## O₈SiSrV₂ (P-3), neutral interstitial copper, 36-atom simulation cell, with respect to the elemental phases
HSE06 results
remark: doubtful: it includes the strain energy of another functional's geometry
formation enthalpy: 2.59 eV

## Au₂Si₃Y₂ (P2₁/m), neutral silicon vacancy defect (6-fold site), 28-atom simulation cell, with respect to the elemental phases
HSE06 results
remark: doubtful: it includes the strain energy of another functional's geometry
formation enthalpy: 0.97 eV

## GaIn₃P₂Sb₂ (R3m), neutral indium vacancy defect (next to 4 P), 32-atom simulation cell, with respect to the elemental phases
PBEsol results
formation enthalpy: 3.40 eV

## In₂NiRh₄Zn (P4/mmm), neutral indium-on-zinc antisite, 32-atom simulation cell, with respect to the elemental phases
MACE-MPA-0 (machine-learned potential) results
formation enthalpy: 0.10 eV

## Mo₃S₇SeTa (P3m1), neutral selenium-on-sulfur antisite (site 3 of 7), 48-atom simulation cell, with respect to the elemental phases
PET-OMat-S (machine-learned potential) results
remark: doubtful: it includes the strain energy of another functional's geometry
formation enthalpy: 0.54 eV

## ordered Ga₀.₂₅Al₀.₇₅Sb (I-42m), neutral aluminum vacancy defect (site 2 of 2), 32-atom simulation cell, with respect to the elemental phases
HSE06 results
remark: doubtful: it includes the strain energy of another functional's geometry
formation enthalpy: 3.28 eV

## ordered ZnS₀.₂₅Se₀.₇₅ (P-43m), neutral interstitial zinc, 32-atom simulation cell, with respect to the elemental phases
r²SCAN results
formation enthalpy: 3.46 eV

## Au₃In₄La (P4/mmm), neutral indium vacancy defect, 32-atom simulation cell, with respect to the elemental phases
HSE06 results
remark: doubtful: it includes the strain energy of another functional's geometry
formation enthalpy: 1.44 eV